DFT results

Crystal  Symmetry  Theory  Result
CaCu$_{3}$Co$_{4}$O$_{12}$  Im$\bar{3}$  r2SCAN+U  Drude plasma energy ħΩ_p 1.36 eV; RMS Fermi velocity 1.26 ×10⁵ m/s; λ × ρ$_{0}$ 35.5 ×10⁻¹⁶ Ω m²; spin polarization of the current -37 %
Sc$_{4}$CCl$_{5}$  C2/m  r²SCAN  Drude plasma energy ħΩ_p 2.02 eV; RMS Fermi velocity 2.74 ×10⁵ m/s; λ × ρ$_{0}$ 38.0 ×10⁻¹⁶ Ω m²; min. plasma freq. 0.65 eV; plasma frequency along the direction where it is highest 3.34 eV; resistivity–mean free path product along the best axis 14.9 ×10⁻¹⁶ Ω m²
Ca6PtAu  Amm2  r²SCAN  Drude plasma energy ħΩ_p 3.12 eV; RMS Fermi velocity 4.10 ×10⁵ m/s; λ × ρ$_{0}$ 22.4 ×10⁻¹⁶ Ω m²; min. plasma freq. 2.87 eV; plasma frequency along the direction where it is highest 3.55 eV; resistivity–mean free path product along the best axis 17.9 ×10⁻¹⁶ Ω m²
Ca2ZnAl2  C2/m  r²SCAN  Drude plasma energy ħΩ_p 3.64 eV; RMS Fermi velocity 4.47 ×10⁵ m/s; λ × ρ$_{0}$ 18.0 ×10⁻¹⁶ Ω m²; min. plasma freq. 2.93 eV; plasma frequency along the direction where it is highest 4.26 eV; resistivity–mean free path product along the best axis 13.6 ×10⁻¹⁶ Ω m²
Y$_{2}$RhAgGa$_{4}$  Amm2  r²SCAN  Drude plasma energy ħΩ_p 3.87 eV; RMS Fermi velocity 5.22 ×10⁵ m/s; λ × ρ$_{0}$ 17.8 ×10⁻¹⁶ Ω m²; min. plasma freq. 3.41 eV; plasma frequency along the direction where it is highest 4.46 eV; resistivity–mean free path product along the best axis 13.5 ×10⁻¹⁶ Ω m²
Zr3RhO  Cmcm  r²SCAN  Drude plasma energy ħΩ_p 3.63 eV; RMS Fermi velocity 4.28 ×10⁵ m/s; λ × ρ$_{0}$ 16.5 ×10⁻¹⁶ Ω m²; min. plasma freq. 2.70 eV; plasma frequency along the direction where it is highest 4.23 eV; resistivity–mean free path product along the best axis 12.8 ×10⁻¹⁶ Ω m²
Ca$_{3}$Pd$_{4}$Sn$_{2}$  C2/m  r²SCAN  Drude plasma energy ħΩ_p 4.09 eV; RMS Fermi velocity 6.13 ×10⁵ m/s; λ × ρ$_{0}$ 19.5 ×10⁻¹⁶ Ω m²; min. plasma freq. 2.09 eV; plasma frequency along the direction where it is highest 5.72 eV; resistivity–mean free path product along the best axis 11.2 ×10⁻¹⁶ Ω m²
La6C2NSe3  C2/m  r²SCAN  Drude plasma energy ħΩ_p 2.68 eV; RMS Fermi velocity 5.42 ×10⁵ m/s; λ × ρ$_{0}$ 37.7 ×10⁻¹⁶ Ω m²; min. plasma freq. 2.46 eV; plasma frequency along the direction where it is highest 2.84 eV; resistivity–mean free path product along the best axis 34.0 ×10⁻¹⁶ Ω m²